DFT-r2SCAN predicts that A15 V3Pt (elements: metals) has an energy cost of the most favourable interchange of two atoms of different species of 0.80 eV.

DFT-r2SCAN gives YAl2 (space group P6/mmm) (elements: metals) an energy cost of the most favourable interchange of two atoms of different species of 3.44 eV.

DFT-r2SCAN gives Hf2N2Te (space group P-3m1) (elements: metals) an energy cost of the most favourable interchange of two atoms of different species of 8.04 eV.

DFT-r2SCAN gives KCuPtS3 (space group Cmcm, orthorhombic) an energy cost of the most favourable interchange of two atoms of different species of 0.52 eV.

DFT-r2SCAN predicts that Fe2Pt3Bi (space group I4/mmm, tetragonal) (elements: metals) has an energy cost of the most favourable interchange of two atoms of different species of 0.66 eV.

DFT-HSE06 predicts that TlAuS2 (space group P42_12, tetragonal) (elements: metals) has an energy cost of the most favourable interchange of two atoms of different species of 1.47 eV.

r2SCAN+rVV10 gives W3TeSe5 (space group P-62m, hexagonal) an energy cost of the most favourable interchange of two atoms of different species of 8.01 eV.

DFT-r2SCAN gives MnFeSi (space group Pnma, orthorhombic) (elements: metals) an energy cost of the most favourable interchange of two atoms of different species of 0.50 eV.